{"formula": "In4Al3P5Sb2", "sg": "Cm, monoclinic", "xc": "HSE", "theoretical largest Eg near the Fermi energy [eV]": 1.200, "theoretical E_LUMO − E_HOMO [eV]": 1.200}
{"formula": "Ga5N2As3", "sg": "C2, monoclinic", "case": "neutral V_N center, 30-atom cell", "xc": "HSE", "theoretical largest Eg near the Fermi energy [eV]": 0.394, "theoretical E_LUMO − E_HOMO [eV]": 0.000}